DFT results

When tetragonal ScPt$_2$In (space group P4/mmm) is calculated with DFT-PBEsol, the atomic volume is 17.3 A^3/atom.
When rhombohedral Mg$_2$CoZn$_3$ (space group R-3m) is calculated with PET-OMat-S (machine-learned potential), the atomic volume is 15.4 A^3/atom.
When BeHgS2 (space group Cm) (+1.5% biaxial strain in the (001) plane) is calculated with DFT-PBEsol, the atomic volume is 19.2 A^3/atom.
When Zn2MoWS8 (space group P2) is calculated with SCAN+rVV10, the atomic volume is 20.3 A^3/atom.
When Cu2Ag3 (space group Immm) is calculated with DFT (LDA), the atomic volume is 14.1 A^3/atom.
We ran DFT-r2SCAN on orthorhombic ScTi$_2$N$_2$ (space group Immm) and found that its atomic volume is 12.3 A^3/atom.
When orthorhombic Ca$_2$MgSbAs (space group Cmc2$_1$) is calculated with DFT (LDA), the atomic volume is 25.3 A^3/atom.
We ran PET-MAD-S 1.6+D3(BJ) (machine-learned potential) on monoclinic K$_4$InI$_3$Br$_2$ (space group C2/m) and found that its atomic volume is 39.6 A^3/atom.
When monoclinic W$_2$SnS$_3$Se$_3$ (space group Cm) (+0.8% (001) biaxial strain) is calculated with rVV10, the atomic volume is 22.3 A^3/atom.
We ran PET-MAD-S 1.6 (machine-learned potential) on RbHg4P2Bi (space group R-3m) and found that its atomic volume is 28.9 A^3/atom.
When orthorhombic Cu$_2$Al (space group Cmmm) is calculated with r2SCAN+rVV10, the atomic volume is 12.2 A^3/atom.
We ran PET-OMat-S (machine-learned potential) on orthorhombic NbWAl (space group Imma) and found that its atomic volume is 16.8 A^3/atom.
We ran DFT-r2SCAN on rhombohedral LaCu$_2$Si (space group R-3m) and found that its atomic volume is 18.5 A^3/atom.
We ran DFT-PBEsol on tetragonal Ta$_3$In (space group P4/mmm) (under uniaxial strain of +0.8% in the [001] direction) and found that its atomic volume is 18.4 A^3/atom.
When triclinic K$_4$PtP$_2$S$_8$ (space group P-1) is calculated with DFT-HSE06, the atomic volume is 27.6 A^3/atom.
We ran PET-OMAD-S (machine-learned potential) on KSrBiBr6 (space group P312) and found that its atomic volume is 38.4 A^3/atom.